Simulation summary

KPb2C2O6F (P63/mmc), sheet, 2 layers by rVV10 -> E_vac − E_VBM 5.26 eV
CuNiO2 (C2/m), (100) surface, 7.2 Å film by r2SCAN meta-GGA (remark: doubtful) -> E_vac − E_VBM 5.06 eV
Th2N2Se(11-20) slab (P-3m1), 4.0 Å slab by HISS -> E_vac − E_VBM 4.89 eV
MgTl2SiTe4 (I-42m), (100) surface, 8.3 Å film by HISS -> E_vac − E_VBM 6.16 eV
silver aluminum diselenide(11-20) slab (P3m1), 3.7 Å slab by optB88-vdW -> E_vac − E_VBM 6.03 eV
YAgSe2(11-20) slab (P-3m1), 12.1 Å slab by HISS -> E_vac − E_VBM 6.17 eV
Na2Li2CaBi2 (R-3m), (11-20) surface, 12.3 Å film by HSE06 hybrid DFT -> E_vac − E_VBM 4.00 eV
YAlN2(010) slab (Pna21), 14.0 Å slab by HSE06 hybrid DFT -> E_vac − E_VBM 4.51 eV